First-principles data

bare (0001)-oriented Ru, band of the torsion of CH3 bonded to three Ru (one mode per cell) at the reacting site before the step Me* → CH2* + H* (earlier: Me is adsorbed alone), 1.0 nm² supercell by r2SCAN+rVV10 (remark: not checked against measurements) → infrared band strength per cell for out-of-plane polarisation 0.0 km/mol
α-cristobalite SiO2(101) with 4.9 single silanols per nm², band of the O-H stretch of weakly hydrogen-bonded OH bonded to Si (the lower in wavenumber of 2 such; one mode per cell) at the reacting site before the step O-HfBr3* + NH3 → O-HfBr2(NH2)* + HBr (earlier: HfBr4 binds at O-H and loses Br as HBr), 1.6 nm² cell by DFT-PBEsol (remark: not checked against measurements; rough, from few k-points) → in-plane IR intensity per cell (x + y) 810 km/mol
β-phase Si3N4 (0001) surface with areal densities of 6.0 NH2/nm² and 6.0 NH/nm², band of the N-H stretch of weakly hydrogen-bonded NH bonded to two Si (one mode per cell) at the reacting site before the step N-H* + Ru(EtCp)(dmpd) → N-Ru(EtCp)* + Hdmpd (dmpd = 2,4-dimethylpentadienyl), 1.5 nm² supercell by DFT-PBEsol (remark: not checked against measurements; rough, from few k-points) → in-plane IR intensity per cell (x + y) 430 km/mol
otherwise H-covered Si(111), band of the bend of SiH bonded to three Si (2 modes per cell) beside the reacting site before the step SiH2Cl2(g) → SiH2Cl* + Cl* (at two neighbouring top atoms (bare Si and bare Si)), 1.2 nm² cell by DFT-PBEsol (remark: not checked against measurements) → infrared band strength per cell for out-of-plane polarisation 0.0 km/mol
2×1 reconstruction of clean Si0.5Ge0.5(001), band of the bend of SiH bonded to two Ge and Si (2 modes per cell) at the reacting site after the step SiH2Cl2(g) → SiHCl2* + H* (at the two atoms of one dimer (bare Si and bare Si)), 2.5 nm² supercell by rev-vdW-DF2 (remark: not checked against measurements; the product may have lower forms) → infrared band strength per cell for out-of-plane polarisation 0.8 km/mol
bare (111)-oriented Ir, band of the C-H stretch of CH bonded to two C and Ir (the lower in wavenumber of 2 such; one mode per cell) at the reacting site before the step C5H5* + H* → CpH (earlier: CpH dissociates at a bond to H), 1.0 nm² supercell by DFT-PBEsol (remark: not checked against measurements) → infrared band strength per cell for out-of-plane polarisation 0.3 km/mol
4H-SiC(0001), with one H on each top Si atom, band of the Si-H stretch of SiH bonded to three C (5 modes per cell) at the reacting site before the step Si-H* + Hf(NMe2)4 → Si-Hf(NMe2)3* + HNMe2, 1.0 nm² cell by rev-vdW-DF2 (remark: not checked against measurements) → infrared band strength per cell for out-of-plane polarisation 74 km/mol
2×1 reconstruction of clean Si0.25Ge0.75(001), band of the wag of BH2 bonded to Si (one mode per cell) at the reacting site after the step BH3(g) → BH2* + H* (at the two atoms of one dimer (bare Si and bare Si)), 2.5 nm² supercell by rev-vdW-DF2 (remark: not checked against measurements; the product may have lower forms) → infrared band strength per cell for out-of-plane polarisation 5.4 km/mol